Calculated properties

[DFT-HSE06] m-O2Zr, copper substituting for zirconium, net spin 3 μB at charge +2 and 2 μB at charge +1 (remark: the same atoms are lower as another defect; the spin is unsure; the host also self-traps holes; from an extrapolated curve; such barriers missed their lab check, and real ones can be far lower): Eb,p (classical, CC diagram, q = +1 before capture) = 0.14 eV, hole capture barrier from Marcus theory (initial charge state +1) = 0.15 eV
[RPBE] diffusion of the pair of substitutional Sn and a vacancy on Ni sites along the (110) twin boundary in MnP-type NiSi (remark: not checked against measurements; the defect's lowest form includes an antisite, and might come apart; a path might leave an antisite behind): migration barrier along [001] = 2.22 eV, migration barrier along [1-10] = 2.22 eV, migration barrier along the easiest direction, referenced to bulk = 0.01 eV, migration barrier in the easiest direction minus the bulk's, plus the segregation energy = -1.03 eV